When ZnAl₂Se₂Te₂ [No. 5] is calculated with HSE06@PBE, the theoretical lowest direct bandgap is 2.208 eV. We ran DFT-PBEsol on Mg₃SSe₂ [No. 44] and found that its mass density is 2.925 g/cm³, its nearest-neighbor distance averaged over all atoms is 2.490 Å, its lattice parameter a is 4.130 Å, its unit-cell edge length b is 12.39 Å, its c is 5.832 Å and its ⟨dNN⟩ (Mg site, 4-fold coordination) is 2.529 Å.